C<sub>10</sub>H<sub>10</sub>S<sub>8</sub> in P-1; HSE06; computed E<sub>g</sub> (direct) 2.66 eV; computed electronic band gap E<sub>g</sub> with SOC included 2.63 eV
AuSiAs in R3m; r2SCAN; Au–Si nearest-neighbor distance 2.31 Å; Si–As nearest-neighbor distance 2.37 Å
Sc7Sb in Fm-3m; r2SCAN; PDOS(E<sub>F</sub>) of scandium 3d orbitals per eV per atom of Sc 0.97; PDOS(E<sub>F</sub>) of antimony 5s orbitals per eV per atom of Sb 0.003; PDOS(E<sub>F</sub>) of antimony 5p orbitals per eV per atom of Sb 0.075
SrMnPoO<sub>6</sub> in P312; r2SCAN; average spin moment per Mn atom including induced moments 3 Bohr magnetons